Mo$_{2}$AlSr$_{2}$Ba$_{2}$LiO$_{12}$ (space group I4$_{1}$/amd)
functional: HSEsol
density: 6.02 g/cm³
decomposition energy (negative if stable): 6 meV atom⁻¹

RuSnNi$_{2}$O$_{6}$ (space group C2)
functional: r2SCAN+U+rVV10
formation energy per atom: -1.31 eV per atom

Fe$_{10}$Mo$_{2}$Dy (space group Immm)
functional: r2SCAN
shear modulus: 77 GPa
elastic modulus (E): 198 GPa

AgSbTe (space group P$\bar{1}$)
functional: r2SCAN+rVV10
highest zone-centre vibrational wavenumber excluding the longitudinal-optical (LO) shift: 177 cm-1